Calculated properties

At the GGA-PBEsol level, Pb<sub>5</sub>SSe<sub>3</sub>Te (space group I4mm) shows a calculated smallest direct gap of 0.317 eV. According to RS-DDH, ScCu<sub>2</sub>GaO<sub>4</sub> (space group P-3m1) has a calculated smallest direct gap of 3.593 eV. According to TASK, CuAu-ordered GaAlN2 (space group P-4m2) (+1.12% shear strain between [100] and [001]) has a calculated smallest direct gap of 4.148 eV. According to HSE, GeBiF5 (space group C2/c) (on the lattice of SnBiF5) has a calculated smallest direct gap of 4.018 eV. At the LMBJ level, CdB<sub>2</sub>O<sub>4</sub> (space group Cccm) (+1.6% uniaxial strain along [100], other dimensions held) shows a calculated smallest direct gap of 6.013 eV. At the HSE level, Ra<sub>3</sub>Sr<sub>3</sub>Se<sub>2</sub>O<sub>4</sub> (space group P-1) shows a calculated smallest direct gap of 2.760 eV. At the HSE level, ordered SrS<sub>0.5</sub>Te<sub>0.5</sub> (space group R-3m) shows a calculated smallest direct gap of 3.119 eV. At the r²SCAN50+SOC level, CaSiO<sub>3</sub> (space group Imma) shows a calculated smallest direct gap of 9.857 eV.